{"formula": "Au3Ag4Sn2", "sg": "C2/m", "case": "(100) surface, 8.9 Å film", "xc": "HSE06 hybrid DFT", "workfunction [eV]": 4.48}
{"formula": "monoclinic CoPt3Ni2", "sg": "C2/m, no. 12", "xc": "DFT (PBEsol)", "remark": "without LO-TO splitting", "maximum zone-center phonon frequency (no LO-TO splitting) [cm⁻¹]": 253}
{"formula": "hexagonal Ta2IrGa3", "sg": "P63/mmc, no. 194", "xc": "HSE06 hybrid DFT", "remark": "doubtful: the average over energy may be far from the value at the Fermi level itself, and can even change the other way", "DOS within ~0.4 eV of EF [states/eV per atom]": 0.401}
{"formula": "orthorhombic ScZr7(100) surface", "sg": "Immm, no. 71", "case": "7.8-Å-thick slab", "xc": "r2SCAN+SOC", "DOS within ~0.2 eV of EF [states/eV per atom]": 1.166}
{"formula": "trigonal ZrSn2S6", "sg": "P-31m, no. 162", "case": "free-standing 2D crystal, 1-layer", "xc": "rVV10", "CBM effective mass [m0]": 0.37}
{"formula": "monoclinic Na2YScSe4", "sg": "P2/m, no. 10", "case": "neutral Y vacancy defect (Vac_{Y}), 32-atom supercell, elemental reference states", "xc": "r2SCAN meta-GGA", "ΔEf [eV]": 9.03}
{"formula": "orthorhombic Sn2Te3", "sg": "Pnma, no. 62", "xc": "SCAN", "remark": "doubtful: it includes the strain energy of another functional's geometry", "formation energy per atom [eV/atom]": -0.11}
{"formula": "TiO2-II", "sg": "Pbcn, no. 60", "measured": "TiO2 (anatase, I41/amd): smallest direct gap = 3.5 eV", "xc": "DFT (PBEsol)", "theoretical direct band gap [eV]": 2.721}
{"formula": "triclinic SnPt4S10", "sg": "P-1, no. 2", "case": "Fe incorporated on the Pt sublattice (Fe_{Pt}) (site 2 of 2), sublattice concentration 1/8", "xc": "PBEsol+SOC", "total spin magnetic moment of the cell [Bohr magnetons]": 1.969, "maximum site-projected spin moment [Bohr magnetons]": 1.768, "maximum absolute local orbital moment [Bohr magnetons]": 0.155}
{"formula": "rhombohedral Ba2SrZn2Ga2", "sg": "R-3m, no. 166", "xc": "HSE06 hybrid DFT", "DOS within ~0.4 eV of EF [states/eV per atom]": 0.662}
{"formula": "cubic NiAlGe(110) surface", "sg": "F-43m, no. 216", "case": "7.9-Å-thick slab", "xc": "HSE06 hybrid DFT", "theoretical energy gap [eV]": 0.00}
{"formula": "orthorhombic Pt6Ni5P", "sg": "Immm, no. 71", "case": "Pd incorporated on the Ni sublattice (Pd_{Ni}) (site 3 of 3), 20% Pd-doped", "xc": "TM", "DOS within ~0.4 eV of EF [states/eV per atom]": 1.054, "degree of spin polarisation around EF [%]": -43.94, "total spin magnetic moment of the cell [Bohr magnetons]": 4.238, "maximum site-projected spin moment [Bohr magnetons]": 0.865}
{"formula": "orthorhombic RbKAlF5", "sg": "Pmmm, no. 47", "case": "neutral Al vacancy defect (Vac_{Al}), 32-atom supercell, elemental reference states", "xc": "DFT-LDA", "remark": "doubtful: it includes the strain energy of another functional's geometry", "ΔEf [eV]": 17.96}
{"formula": "hexagonal HfTa2Nb3N6", "sg": "P-6m2, no. 187", "case": "neutral N interstitial (N_{i}), 48-atom host supercell", "xc": "r2SCAN+SOC", "DOS within ~0.4 eV of EF [states/eV per atom]": 0.209}
{"formula": "orthorhombic Os3O6Br5Cl", "sg": "Fmm2, no. 42", "xc": "vdW-DF-cx", "remark": "doubtful: it includes the strain energy of another functional's geometry", "formation energy per atom [eV/atom]": -0.89}
{"formula": "hexagonal W3Se2Te4", "sg": "P-6m2, no. 187", "case": "I incorporated on the Se sublattice (I_{Se}), sublattice concentration 1/8", "xc": "r2SCAN+rVV10", "remark": "doubtful", "theoretical widest DOS gap near the Fermi level EF [eV]": 0.334}